Calculations on B on Mg's site next to a vacancy of Mg in MgO (space group Fm-3m) (charge 0, spin 1/2, about Cs symmetry, nucleus: Mg with 6 O at 2.03 to 2.14 Å, 2.14 Å from the atom with the most spin, mean of 2 alike, the lower in isotropic coupling's size of 2 such) with r2SCAN on HSE06 geometries (remark: HSE06, which gave the structure, may spread the hole too far; the isotropic part lacks core polarization) yield an isotropic ²⁵Mg hyperfine coupling a of 1.73 MHz and an axial ²⁵Mg hyperfine coupling b (A∥ = a + 2b) of -0.14 MHz.
Calculations on Mg on Hf's site next to Nb on Hf's site in monoclinic HfO2 (space group P21/c) (charge -2, spin 1/2, about C1 symmetry, nucleus: Mg with 6 O at 2.05 to 2.28 Å, part of the defect, 3.78 Å from the atom with the most spin) with PBEsol on HSE06 geometries (remark: the isotropic part lacks core polarization) yield an isotropic ²⁵Mg hyperfine coupling a of -1.29 MHz and an axial ²⁵Mg hyperfine coupling b (A∥ = a + 2b) of -0.14 MHz.